Computed values

DFT-PBEsol predicts that Sc3InAlN5 in R3m has a static dielectric constant of 39.
DFT-PBEsol predicts that LiTe2Y in I4_1/amd, No. 141 (remark: doubtful) has a static dielectric constant of 22.
DFT-PBEsol gives Pb3S4Sr in R-3m, No. 166 (ε_[1-100] = -1%, uniaxial) (remark: doubtful) a static dielectric constant of 57.
DFT-PBEsol gives BeCdZn2S4 in Cm a static dielectric constant of 9.
DFT-PBEsol gives BeTe2Zn in P-4m2, No. 115 (ε_[001] = -0.75%, uniaxial) a static dielectric constant of 10.
DFT-PBEsol predicts that Al2InN3 in P3m1, No. 156 (ε_biax = +2.25% in the (10-10) plane, all other strains zero) (remark: doubtful) has a static dielectric constant of 11.
DFT-PBEsol predicts that CdMg2Te4Zn in P-4m2, No. 115 (ε_biax = +3% in the (110) plane, all other strains zero) (remark: doubtful) has a static dielectric constant of 11.
DFT (r2SCAN) predicts that ClF2Rb in C2/m, No. 12 (same cell size and shape as CsClF2) has a static dielectric constant of 8.
DFT (r2SCAN) gives 2H-CuO2Y in P6_3/mmc, No. 194 (-1% (0001) biaxial strain) a static dielectric constant of 10.
DFT (r2SCAN) predicts that Rb2TlTaSe4 in I-42m has a static dielectric constant of 11.
DFT-PBEsol predicts that Ga4O7Sr in C2/c, No. 15 (ε_[010] = -0.75%, uniaxial) has a static dielectric constant of 11.
DFT (r2SCAN) gives Ga2Al2PAs3 in Fmm2 (+1.5% biaxial strain in the (001) plane, other dimensions held) a static dielectric constant of 12.